With r²SCAN+rVV10, we obtain for rhenium(0001) deposited on Zr-terminated 211 MAX-type zirconium tin carbide (0001) a work of interfacial separation per unit area of 4.65 J/m², an adhesion work (no more than twice the surface energy of the metal) of 4.65 J/m², a contact angle (CA) of 63.2 deg and a separation between the metal and substrate slabs of 2.48 Å.
Calculations on rubidium telluride (111) (Fm3̄m)/thorium(IV) nitride (0001) (R3̄m) with r²SCAN+rVV10 yield an interface separation energy of 0.279 J/m², a shortest nearest-neighbor distance across the interface of 2.90 Å and an interface dipole of -1.67 eV.
With r²SCAN+rVV10, we obtain for calcium fluoride (111) (Fm3̄m)/germanium(111) (Fd3̄m) an interface separation energy of 0.366 J/m², a shortest nearest-neighbor distance across the interface of 3.33 Å and an interface dipole of -0.217 eV.
With r²SCAN+rVV10, we obtain for sodium bromide (100) (Fm3̄m)/tin selenide (010) (Cmcm) an interface separation energy of 0.281 J/m², a shortest nearest-neighbor distance across the interface of 3.37 Å and an interface dipole of -0.291 eV.
Calculations on Fm-3m Cu(111) on Fm-3m CdF2(111) with r²SCAN+rVV10 (remark: this method failed a lab check: work of separation) yield an interface separation energy of 0.800 J/m².
With r²SCAN+rVV10, we obtain for carbon(0001) (P6₃/mmc)/lanthanum oxychloride (001) (P4/nmm) (remark: this method failed a lab check: work of separation) an interface separation energy of 0.263 J/m².
With r²SCAN+rVV10, we obtain for P4/nmm AgLaOS(102) on R-3m Ba3Nb2O8(01-12) an interface separation energy of 0.889 J/m², a shortest nearest-neighbor distance across the interface of 2.51 Å and an interface dipole of 1.04 eV.
Calculations on a stack of two AlGeTe monolayers with r²SCAN+rVV10 (remark: this method failed a lab check: work of separation) yield a separation work of 0.239 J/m².